Fe$_2$NiPd [Cmmm, No. 65] by DFT-PBEsol → minimum optical phonon frequency ω$_{min}$ at the Γ point (imaginary modes negative) 122.3 cm^-1
ordered In$_{0.25}$Ga$_{0.75}$N [Amm2, No. 38] by DFT (r2SCAN) → atomic volume 12 Å3/atom